Simulation summary

With B2GP-PLYP-D3(BJ)//ωB97X-D3(BJ), we obtain for the electron-induced heterolytic cleavage TeO2Cl → TeOCl⁺ + O⁻ in the gas phase (remark: not checked against measurements) an Eth (thermochemical, 0 K) of 9.83 eV. With B2GP-PLYP-D3(BJ)//ωB97X-D3(BJ), we obtain for the gas-phase dissociative ionization e⁻ + MoCp2(OMe)2 → MoCp(OMe)2⁺ + Cp + 2 e⁻ (remark: not checked against measurements) an Eth (thermochemical, 0 K) of 8.20 eV. With B2GP-PLYP-D3(BJ)//ωB97X-D3(BJ), we obtain for the gas-phase ion-pair formation e⁻ + MeCpH → MeCp⁺ + H⁻ + e⁻ (parent molecule: 1-methylcyclopentadiene) (remark: not checked against measurements; a ground state's spin is unsure) an Eth (thermochemical, 0 K) of 10.72 eV. Calculations on the gas-phase dissociative electron attachment e⁻ + CrOF4 → CrF4 + O⁻ with ωB97M-V//ωB97X-D3(BJ) (remark: not checked against measurements; far from the other functionals; the double hybrid and the other functionals disagree) yield an Eth (thermochemical, 0 K) of -0.40 eV. Calculations on neutral loss of SH on electron ionization of gaseous La(SH)2 (products: La(SH)⁺ + SH + 2 e⁻) with PBE0-D3(BJ)//ωB97X-D3(BJ) (remark: not checked against measurements) yield an Eth (thermochemical, 0 K) of 9.42 eV. Calculations on the gas-phase dissociative ionization e⁻ + GeCl(NMe2)2 → Ge(NMe2)2 + Cl⁺ + 2 e⁻ with ωB97M-V//ωB97X-D3(BJ) (remark: not checked against measurements) yield an Eth (thermochemical, 0 K) of 15.18 eV. Calculations on the AsH3⁺ + AlCl + 2e⁻ fragmentation channel of gas-phase AlCl(AsH3) under electron impact with PBE0-D3(BJ)//ωB97X-D3(BJ) (remark: not checked against measurements) yield an Eth (thermochemical, 0 K) of 9.83 eV. Calculations on the gas-phase dissociative electron attachment e⁻ + CF3COMe → CF3C(O)CH2⁻ + H (parent molecule: 1,1,1-trifluoroacetone) with ωB97M-V//ωB97X-D3(BJ) (remark: not checked against measurements) yield an Eth (thermochemical, 0 K) of 1.51 eV.